{"compound": "CsGaSnTe4", "space_group": "P4/nbm", "method": "r2SCAN+rVV10", "formation energy per atom [eV/atom]": -0.6}
{"compound": "RbMn3O6", "space_group": "No. 12", "method": "r2SCAN+U", "calculated bandgap [eV]": 1.3}
{"compound": "K2PtH4", "space_group": "P4/mmm", "method": "DFT-HSE06", "calculated bandgap [eV]": 2.3}
{"compound": "Cs2Hg3Ge2Te8", "space_group": "No. 5", "method": "r2SCAN+rVV10", "net magnetic moment μ [μB/atom]": 0.0}
{"compound": "Cs2NaGaF6", "space_group": "No. 225", "method": "DFT-HSE06", "net magnetic moment μ [μB/atom]": 0.0}
{"compound": "LaScAl2O6", "space_group": "No. 15", "method": "DFT-PBE", "crystal density [g/cm³]": 4.35, "decomposition energy ΔE_d (compound minus competing phases) [meV atom⁻¹]": -16, "energy of cohesion [eV/atom]": 6.68}
{"compound": "Ag3NiF6", "space_group": "No. 123", "method": "r2SCAN+U", "formation energy per atom [eV/atom]": -1.5}
{"compound": "Rb2CrI2Cl2", "space_group": "No. 64", "method": "r2SCAN+rVV10", "remark": "the magnetic order is undecided", "maximum atomic magnetic moment μ_max [μB]": 3.48, "net magnetization [T]": 0.20, "energy of the lowest non-ferromagnetic order relative to the ferromagnetic state [meV per magnetic atom]": 0.0}
{"compound": "K2CoO2", "space_group": "No. 139", "method": "r2SCAN+rVV10", "remark": "the magnetic order is undecided", "net magnetic moment μ [μB/atom]": 0.6}
{"compound": "LiAuF6", "space_group": "No. 148", "method": "r2SCAN, quasi-harmonic to first order", "direction-averaged linear expansion coefficient α_L(300 K) computed with the r2SCAN functional [ppm/°C]": 47.0, "r2SCAN Grüneisen parameter γ at 300 K": 1.07, "r2SCAN thermal pressure coefficient at 300 K [MPa/K]": 2.92}
{"compound": "AgMgF5", "space_group": "P-1", "method": "DFT-r2SCAN", "formation energy per atom [eV/atom]": -2.3}
{"compound": "RhIr2Te3Cl3", "space_group": "No. 12", "method": "DFT-HSE06", "calculated bandgap [eV]": 1.8}